Simulation summary

[revPBE] B2 CoAl [Pm-3m], (110) surface, 10.0 Å film (remark: doubtful: it includes the strain energy of another functional's geometry): E_surf = 1.98 J/m^2